According to r²SCAN, Np₃O₁₂Rb₂Zn (C2/m) has a cell volume per atom of 17.3 Å³ per atom.
According to r²SCAN, AgZnF3 (Pm-3m) has a mean Bader atomic volume of silver of 19.1 Å^3, a mean Bader atomic volume of zinc of 7.9 Å^3 and a mean Bader atomic volume of fluorine of 12.1 Å^3.